Calculated properties

## Ir_3 cluster on the clean Ti-terminated TiN(111) surface, lowest flat-lying form
PBEsol results
remark: includes a change of the slab's own moment; the slab's magnetism may be an artefact
shortest intracluster Ir–Ir distance: 2.81 Å
minimum distance to surface Ti atoms: 2.37 Å
net Bader charge of the cluster: -3.20 e
cluster net spin magnetic moment from Hirshfeld analysis: 0.0 μ_B
cluster–support adhesion energy, E_adh (gas-phase cluster fixed in the adsorbed geometry as reference, positive for binding): 20.11 eV

## cluster of 6 iridium atoms on a silanized, (101)-oriented α-cristobalite SiO2 substrate with 2.4 trimethylsilyloxy and 2.4 OH groups per square nanometre, lowest heaped or upright form
r2SCAN+rVV10 results
remark: may include a change of the surface itself; an atom lies within the surface
shortest intracluster Ir–Ir distance: 2.30 Å
minimum distance to surface H atoms: 1.76 Å
net Bader charge of the cluster: 0.03 e
cluster net spin magnetic moment from Hirshfeld analysis: 5.5 μ_B
cluster–support adhesion energy, E_adh (gas-phase cluster fixed in the adsorbed geometry as reference, positive for binding): 2.36 eV